Simulation summary

compound; symmetry; system; method; result
ordered Cd0.2Hg0.8S(100) surface; Imm2, orthorhombic; t_film = 8.3 Å; HSE06; VBM depth below vacuum 6.23 eV
ordered Ge2.5Si1.5C(010) surface; Cm, monoclinic; t_film = 7.3 Å; PBE; calculated VBM–CBM gap 0.33 eV
Cd6SSe3Te2; P3m1; Br substituting for Te (site 2 of 2), 1 in 6; r²SCAN; "a 4.417 angstrom; lattice parameter c 21.73 angstrom; mean dopant–neighbour distance over the 4 closest atoms 2.938 angstrom; relative change in mean atomic volume 0.790 %"
ordered GaAs0.4Sb0.6(11-20) surface; R3m, rhombohedral; t_film = 6.4 Å; PBEsol; VBM depth below vacuum 4.74 eV